Computed values

We ran RPBE + transition-state theory with r2SCAN vibrations on WSi₂ (I4/mmm, tetragonal) (Si-rich by 0.2 at.%) (remark: the same calculation in r2SCAN missed its lab check on diffusion in compounds; may not be converged with the cell's size; a lower path may exist) and found that its Arrhenius activation energy at 300 °C of the net-transport (not tracer) diffusivity of Si (in the basal plane) is 3.20 eV, its log10 of the net-transport (not tracer) diffusivity of Si in cm²/s at 100 °C (in the basal plane) is -42.9, its log10 of the net-transport (not tracer) diffusivity of Si in cm²/s at 300 °C (in the basal plane) is -27.8 and its log10 of the net-transport (not tracer) diffusivity of Si in cm²/s at 400 °C (in the basal plane) is -23.7.